Task: estimate the HSE06 hybrid DFT result for a substitutional selenium impurity at the phosphorus site in Ca3Si8P14 (P2_1/c) (at (0.41, 0.1, 0.29) on a 4e lattice site) (remark: further charges may be stable).
Answer: (+/-) transition level above the valence band 1.13 eV and (+/-) transition level below the conduction band 0.39 eV